First-principles data

compound, symmetry, system, functional, result
MnFeCo4Ni2, P3m1, 1 + 1 superlattice, MEAM (force field), elastic constant C44 68.31 GPa; Poisson's ratio (Hill average) 0.320; longitudinal speed of sound in a polycrystal 5.889 km/s; transverse speed of sound in a polycrystal 3.031 km/s; elastic Debye temperature 450.8 K
tetragonal Pb2Sn2TeSSe2, "P4/mmm, tetragonal", superlattice period 1 + 1, DFT (PBEsol), elastic constant C44 15.38 GPa; Poisson's ratio (Hill average) 0.277; longitudinal speed of sound in a polycrystal 3.537 km/s; transverse speed of sound in a polycrystal 1.964 km/s; elastic Debye temperature 214.6 K
trigonal Zn4TeSSe2, "P3m1, trigonal", superlattice period 1 + 1, Stillinger-Weber (force field), elastic constant C44 30.57 GPa; Poisson's ratio (Hill average) 0.320; longitudinal speed of sound in a polycrystal 5.184 km/s; transverse speed of sound in a polycrystal 2.668 km/s; elastic Debye temperature 309.8 K
tetragonal Mn2Cu2Cd2AlIn, "P4mm, tetragonal", superlattice period 1 + 1, SevenNet-l3i5 (machine-learned potential), elastic constant C44 37.13 GPa; Poisson's ratio (Hill average) 0.356; longitudinal speed of sound in a polycrystal 3.839 km/s; transverse speed of sound in a polycrystal 1.817 km/s; elastic Debye temperature 241.7 K
tetragonal AgPtCuAl, "P4/mmm, tetragonal", superlattice period 1 + 1, PET-OMAD-S (machine-learned potential), elastic constant C44 70.06 GPa; Poisson's ratio (Hill average) 0.329; longitudinal speed of sound in a polycrystal 4.393 km/s; transverse speed of sound in a polycrystal 2.217 km/s; elastic Debye temperature 305.3 K
AgYTe2, I-42d, -, PET-OMat-S (machine-learned potential), elastic constant C44 5.45 GPa; highest zone-centre vibration of the computed cell 174.6 cm⁻¹; Poisson's ratio (Hill average) 0.436; longitudinal speed of sound in a polycrystal 2.815 km/s; transverse speed of sound in a polycrystal 0.945 km/s; elastic Debye temperature 95.48 K
hexagonal Fe2SbSe, "P-6m2, hexagonal", -, MACE-MPA-0 (machine-learned potential), elastic constant C44 53.04 GPa; highest zone-centre vibration of the computed cell 198.3 cm⁻¹; Poisson's ratio (Hill average) 0.282; longitudinal speed of sound in a polycrystal 4.022 km/s; transverse speed of sound in a polycrystal 2.216 km/s; elastic Debye temperature 289.2 K
ZrTiCr2N4, P4/mmm, 1 + 1 superlattice, PET-OMat-S (machine-learned potential), elastic constant C44 89.02 GPa; Poisson's ratio (Hill average) 0.240; longitudinal speed of sound in a polycrystal 7.573 km/s; transverse speed of sound in a polycrystal 4.431 km/s; elastic Debye temperature 675.9 K